Simulation summary

* H/Si(110) at a coverage of one H on every top-layer Si atom, etch step (*Si)(*SiH)2SiBr + HF(g) → (*Si)(*SiH)SiBrF + *SiH2 (HF breaking the Si-Si chain bond), 1.25 nm² cell: HSE06-D3(BJ)//r2SCAN+rVV10 with a CCSD(T) cluster correction (remark: r2SCAN+rVV10 missed its lab check on barriers) barrier height ΔE‡ above the adsorbed pre-reaction complex 2.59 eV, E_TS (relative to separated reactants) 2.41 eV, ΔE‡_rev 1.99 eV